- Hf0.25Zr0.75O2 (polar orthorhombic Pca2₁) doped with Sr on 3.12% of the cation sublattice and charge-balanced by vacancies on 1.56% of O sites, stress-free, one quasi-random Zr24Hf7SrO63 cell, uniform polarization reversal with oxygen crossing the cation planes, through Pbcm: HSE06 on r²SCAN+rVV10 geometries (remark: not checked against measurements) ferroelectric switching barrier 165.7 meV per formula unit
- wurtzite ZnO alloyed with Cd at 25% of the cation sites, (0001) film at +1% biaxial strain, one quasi-random Zn36Cd12O48 cell, lowest unconstrained path found for polarization reversal in 48 formula units: HSE06 on r²SCAN+rVV10 geometries (remark: not checked against measurements) ferroelectric switching barrier 47.3 meV per formula unit
- Hf0.5Zr0.5O2 (polar orthorhombic Pca2₁) doped with Ca on 6.25% of the cation sublattice and charge-balanced by vacancies on 3.12% of O sites, (111) film at 0% biaxial strain, one quasi-random Hf15Zr15Ca2O62 cell, lowest unconstrained path found for polarization reversal in 32 formula units: LDA (remark: not checked against measurements) ferroelectric switching barrier 28.2 meV per formula unit
- wurtzite AlN with Y on 8.33% of the cation sites, (0001) film at -2% biaxial strain, one quasi-random Al44Y4N48 cell, uniform polarization reversal through the layered hexagonal structure: r²SCAN+rVV10 (remark: not checked against measurements) ferroelectric switching barrier 567.6 meV per formula unit, energy difference between the reversed and initial states at fixed dopant positions 0.7 meV per formula unit
- HfO2 (polar orthorhombic Pca2₁) doped with Sc on 6.25% of the cation sublattice and charge-balanced by vacancies on 1.56% of O sites, (111) film at +3% biaxial strain, one quasi-random Hf30Sc2O63 cell, uniform polarization reversal with oxygen crossing the cation planes, through Pbcm: LDA (remark: not checked against measurements) ferroelectric switching barrier 180.7 meV per formula unit, energy difference between the reversed and initial states at fixed dopant positions -6.2 meV per formula unit, spontaneous polarization Ps (half the switched charge along c) 72.4 μC cm⁻²
- wurtzite GaN with In on 8.33% of the cation sites, (0001) film at +3% biaxial strain, one quasi-random Ga44In4N48 cell, uniform polarization reversal through the layered hexagonal structure: HSE06 on r²SCAN+rVV10 geometries (remark: not checked against measurements) ferroelectric switching barrier 434.0 meV per formula unit
- ZrO2 (orthorhombic, Pca21, polar) with 1.56% of the anions replaced by S, stress-free, Zr32O63S cell, lowest unconstrained path found for polarization reversal in 32 formula units: HSE06 on r²SCAN+rVV10 geometries (remark: not checked against measurements; its saddle is one of uniform reversal) ferroelectric switching barrier 42.1 meV per formula unit
- polar orthorhombic (Pca21) HfO2 with Eu on 6.25% of the cation sites and compensating vacancies on 1.56% of the O sites, stress-free, one quasi-random Hf30Eu2O63 cell, uniform polarization reversal through the tetragonal structure: r²SCAN (remark: not checked against measurements; the tetragonal structure is distorted) ferroelectric switching barrier 69.7 meV per formula unit, energy difference between the reversed and initial states at fixed dopant positions 25.7 meV per formula unit, spontaneous polarization Ps (half the switched charge along c) 47.1 μC cm⁻²
- HfO2:Sn (Pca2₁, Sn on 6.25% of cation sites), (111) film at +2% biaxial strain, one quasi-random Hf30Sn2O64 cell, lowest unconstrained path found for polarization reversal in 32 formula units: r²SCAN+rVV10 (remark: not checked against measurements) ferroelectric switching barrier 41.1 meV per formula unit
- polar Pca2₁ ZrO2 with cation-site fractions of 3.12% Y and 3.12% V, stress-free, one quasi-random Zr30YVO64 cell, uniform polarization reversal with oxygen crossing the cation planes, through Pbcm: PBEsol (remark: not checked against measurements) ferroelectric switching barrier 127.7 meV per formula unit, energy difference between the reversed and initial states at fixed dopant positions -0.9 meV per formula unit, spontaneous polarization Ps (half the switched charge along c) 70.6 μC cm⁻²
- Sc/H co-substituted polar orthorhombic Hf0.5Zr0.5O2, Sc at 3.12% of the cation sublattice and H at 1.56% of the anion sublattice, stress-free, one quasi-random Zr16Hf15ScO63H cell, uniform polarization reversal with the polar and spacer layers swapping roles: r²SCAN+rVV10 (remark: not checked against measurements; another path to the same state is lower) ferroelectric switching barrier 103.0 meV per formula unit
- HfO2 (polar orthorhombic Pca2₁) doped with Gd on 6.25% of the cation sublattice and charge-balanced by vacancies on 1.56% of O sites, (001) film at +1% biaxial strain, one quasi-random Hf30Gd2O63 cell, uniform polarization reversal through the tetragonal structure: r²SCAN+rVV10 (remark: not checked against measurements; the tetragonal structure is no minimum here, so the path may pass by others) ferroelectric switching barrier 73.4 meV per formula unit, energy difference between the reversed and initial states at fixed dopant positions 22.5 meV per formula unit, spontaneous polarization Ps (half the switched charge along c) 45.9 μC cm⁻²
- Hf0.25Zr0.75O2 (polar orthorhombic Pca2₁) doped with La on 6.25% of the cation sublattice and charge-balanced by vacancies on 1.56% of O sites, stress-free, one quasi-random Zr23Hf7La2O63 cell, uniform polarization reversal with oxygen crossing the cation planes, through Pbcm: LDA (remark: not checked against measurements) ferroelectric switching barrier 128.5 meV per formula unit, energy difference between the reversed and initial states at fixed dopant positions 4.6 meV per formula unit, spontaneous polarization Ps (half the switched charge along c) 65.1 μC cm⁻²
- Hf0.5Zr0.5O2 (polar orthorhombic Pca2₁) doped with Zn on 3.12% of the cation sublattice and charge-balanced by vacancies on 1.56% of O sites, (001) film at -2% biaxial strain, one quasi-random Zr16Hf15ZnO63 cell, uniform polarization reversal through the tetragonal structure: LDA (remark: not checked against measurements) ferroelectric switching barrier 42.2 meV per formula unit, energy difference between the reversed and initial states at fixed dopant positions 12.0 meV per formula unit, spontaneous polarization Ps (half the switched charge along c) 57.0 μC cm⁻²
- wurtzite AlN co-doped with Zn (8.33% of cation sites) and Hf (8.33% of cation sites), (0001) film at -2% biaxial strain, one quasi-random Al40Zn4Hf4N48 cell, lowest unconstrained path found for polarization reversal in 48 formula units: r²SCAN (remark: not checked against measurements) ferroelectric switching barrier 90.2 meV per formula unit
- polar orthorhombic (Pca21) Hf0.5Zr0.5O2 with Lu on 6.25% of the cation sites and compensating vacancies on 1.56% of the O sites, (111) film at -2% biaxial strain, one quasi-random Hf15Zr15Lu2O63 cell, uniform polarization reversal with the polar and spacer layers swapping roles: r²SCAN+rVV10 (remark: not checked against measurements) ferroelectric switching barrier 46.2 meV per formula unit, energy difference between the reversed and initial states at fixed dopant positions 17.0 meV per formula unit, spontaneous polarization Ps (half the switched charge along c) 53.5 μC cm⁻², spontaneous polarization along the film normal 31.9 μC cm⁻²